First-principles data

With DFT-r2SCAN, we obtain for Au₈GeZn₂ (Cm) a distance between the nearest gold and germanium atoms of 2.62 Å and a distance between the nearest gold and zinc atoms of 2.66 Å.
With DFT-HSE06, we obtain for InO₈TaTe₂ (Pca2₁) a calculated bandgap energy of 3.9 eV.
With DFT-r2SCAN, we obtain for sarrabusite (Cl₄CuO₁₂Pb₅Se₄) a Vzz at the Cu nucleus of -17.2 ×10²¹ V/m², a η of the EFG at Cu of 0.13, a Cu quadrupolar coupling magnitude of 91.5 MHz and a highest nuclear quadrupole resonance frequency of copper of 45.9 MHz.
Calculations on C₂₄H₂₈I₂N₄Pd (P-1) with r2SCAN+rVV10 yield a V/N of 11 A^3/atom.
With DFT-r2SCAN, we obtain for dhcp gadolinium metal (P6₃/mmc) an interband imaginary permittivity ε″ at 3 eV of 11 and an interband imaginary permittivity ε″ at 5 eV of 4.0.
With DFT-r2SCAN, we obtain for Al₇CaCu₂Y₂ (R-3m) a CIELAB lightness L* of 82, an a* of -1, a CIE b* of 1 and a chroma (C*ab) of 1.
With DFT-r2SCAN, we obtain for TaW (Cmme) a 5d orbital population per Ta atom (occupied states) of 4.1, an occupied Ta 5d band center relative to the Fermi level of -1.90 eV, a 5d orbital population per W atom (occupied states) of 4.9 and an occupied W 5d band center relative to the Fermi level of -2.52 eV.
With DFT-r2SCAN, we obtain for GdGe₂Ir (Immm) a calculated electronic band gap Eg with SOC included of 0.00 eV.
Calculations on CrH₂O₆Pu (P-1) with r2SCAN shifted to the HSE06 gap yield a refractive index in the long-wavelength limit of 2.84, an ε_inf of 8.07, a 589 nm refractive index of 2.73, a birefringence Δn at long wavelengths of 1.036, a birefringence (λ = 589 nm) of 1.298 and a direct absorption onset at α = 1 μm⁻¹ of 1.39 eV.
With r2SCAN shifted to the HSE06 gap, we obtain for AgO₆TaW (R3) a refractive index in the long-wavelength limit of 2.29, an ε_inf of 5.25, a 589 nm refractive index of 2.40, a birefringence Δn at long wavelengths of 0.085, a birefringence (λ = 589 nm) of 0.099 and a νd of 16.
Calculations on Al₃Y₄Zn (P4/mmm) with DFT-r2SCAN yield a shear modulus of elasticity of 36.0 GPa, an elastic modulus (E) of 91.4 GPa, a Poisson coefficient of 0.27, a ρ of 4.49 g/cm3, an inverse volume compressibility of 66.3 GPa and an elastic anisotropy (universal index) of 4.5.
Calculations on Ce₃Mn₂N₆ (I4/mmm) with DFT-HSE06 yield a calculated direct band gap of 0.51 eV.
Calculations on Se₄TaZr (C2/m) with r2SCAN+rVV10 yield a ρλ product along the least favorable axis of 198 ×10⁻¹⁶ Ω m².
With r2SCAN+rVV10, we obtain for C18H15NO4 (P-1) an effective electron mass at 4° to the a direction of 1.0 m_0, an effective mass of electrons at an angle of 2° to the crystallographic b axis of 5.5 m_0 and an electron effective mass perpendicular to the ab plane of 17 m_0.
With DFT-r2SCAN, we obtain for Ca2Co12Si7 (P-6) a 3d orbital population per Co atom (occupied states) of 8.0, an occupied Co 3d band center relative to the Fermi level of -1.96 eV, a 3p orbital population per Si atom (occupied states) of 3.1 and an occupied Si 3p band center relative to the Fermi level of -3.91 eV.
Calculations on Ba₂O₉SrTi₃ (Cmm2) with r2SCAN shifted to the HSE06 gap yield a direct absorption onset at α = 1 μm⁻¹ of 3.80 eV, a calculated onset energy in excess of the band gap Eg of 0.47 eV, a direct absorption onset at α = 10 μm⁻¹ of 4.19 eV, a coefficient of direct absorption for 589 nm light of 0.00 per μm and a η_max of an ideal 0.5 μm thick solar cell (direct transitions only) of 0.4 %.